Simulation summary

Formula, Space group, Method, Result
monoclinic Ag2 Rb1 Sc3 Te6, C2/m, r2SCAN+rVV10, calculated least direct gap 0.87 eV; calculated band gap with spin-orbit coupling 0.37 eV
orthorhombic Mn1 Pd4 Pt1, Cmmm, r2SCAN meta-GGA, elastic constant (C11) 237 GPa; elastic constant (C12) 150 GPa; elastic constant (C13) 160 GPa; elastic constant (C22) 243 GPa; elastic constant (C23) 153 GPa; elastic constant (C33) 238 GPa
trigonal Ge1 Mg2 Rh3, P-3m1, r2SCAN meta-GGA, nearest neighbours (Mg–Rh) 2.60 Å; nearest neighbours (Rh–Ge) 2.61 Å
monoclinic sodium bromite, P2_1/c, r2SCAN meta-GGA, elastic constant (C11) 57.9 GPa; elastic constant (C12) 10.2 GPa; elastic constant (C13) 8.4 GPa; elastic constant (C22) 36.0 GPa; elastic constant (C23) 18.0 GPa; elastic constant (C33) 24.3 GPa